Simulation summary

AuSn3 (I4/mmm) by DFT (r2SCAN) => average QTAIM atomic volume of Au 26.3 Å³, average QTAIM atomic volume of Sn 25.6 Å³
CaMg2Rh3O8 (R3m) by DFT (r2SCAN) => average QTAIM atomic volume of Ca 12.7 Å³, average QTAIM atomic volume of Mg 5.1 Å³, average QTAIM atomic volume of Rh 11.9 Å³, average QTAIM atomic volume of O 13.0 Å³
BaPb2AtF5 (P4/nmm) by DFT (r2SCAN) => average QTAIM atomic volume of Ba 23.2 Å³, average QTAIM atomic volume of Pb 23.1 Å³, average QTAIM atomic volume of At 48.7 Å³, average QTAIM atomic volume of F 13.9 Å³
Ba5Ag2Zn5 (C2/m) by DFT (r2SCAN) => average QTAIM atomic volume of Ba 32.1 Å³, average QTAIM atomic volume of Ag 30.5 Å³, average QTAIM atomic volume of Zn 34.4 Å³
Hf4Sn2CN (P-3m1) by DFT (r2SCAN) => average QTAIM atomic volume of Hf 14.0 Å³, average QTAIM atomic volume of Sn 26.7 Å³, average QTAIM atomic volume of C 13.9 Å³, average QTAIM atomic volume of N 12.4 Å³
ordered LaSe0.25S0.75 (Cmmm) by r2SCAN+rVV10 => average QTAIM atomic volume of La 22.8 Å³, average QTAIM atomic volume of Se 31.9 Å³, average QTAIM atomic volume of S 28.2 Å³
MgRhIr2 (Imm2) by DFT (r2SCAN) => average QTAIM atomic volume of Mg 4.9 Å³, average QTAIM atomic volume of Rh 16.5 Å³, average QTAIM atomic volume of Ir 17.9 Å³
BaPt3GeSi (Cmcm) by DFT (r2SCAN) => average QTAIM atomic volume of Ba 26.3 Å³, average QTAIM atomic volume of Pt 27.1 Å³, average QTAIM atomic volume of Ge 16.1 Å³, average QTAIM atomic volume of Si 10.0 Å³
Heusler NdAu2In by DFT (r2SCAN) => average QTAIM atomic volume of Nd 18.4 Å³, average QTAIM atomic volume of Au 25.2 Å³, average QTAIM atomic volume of In 20.4 Å³
RhIrIn2 (Pmmm) by DFT (r2SCAN) => average QTAIM atomic volume of Rh 17.8 Å³, average QTAIM atomic volume of Ir 20.0 Å³, average QTAIM atomic volume of In 14.3 Å³
MgNiO3 (R-3) by r2SCAN+U => average QTAIM atomic volume of Mg 4.6 Å³, average QTAIM atomic volume of Ni 6.7 Å³, average QTAIM atomic volume of O 11.7 Å³
Ta3SiN (Cmcm) by DFT (r2SCAN) => average QTAIM atomic volume of Ta 14.1 Å³, average QTAIM atomic volume of Si 16.9 Å³, average QTAIM atomic volume of N 10.0 Å³
NaHg2O2Br (P6222) by DFT (r2SCAN) => average QTAIM atomic volume of Na 9.3 Å³, average QTAIM atomic volume of Hg 23.3 Å³, average QTAIM atomic volume of O 15.6 Å³, average QTAIM atomic volume of Br 36.1 Å³
Lu2Co2O7 (I41/a) by r2SCAN+U => average QTAIM atomic volume of Lu 11.2 Å³, average QTAIM atomic volume of Co 6.9 Å³, average QTAIM atomic volume of O 11.2 Å³
Ba2Pd5As3 (Ibam) by DFT (r2SCAN) => average QTAIM atomic volume of Ba 24.3 Å³, average QTAIM atomic volume of Pd 20.4 Å³, average QTAIM atomic volume of As 20.5 Å³
Y4Ti3O12 (P-1) by DFT (r2SCAN) => average QTAIM atomic volume of Y 12.3 Å³, average QTAIM atomic volume of Ti 7.6 Å³, average QTAIM atomic volume of O 14.0 Å³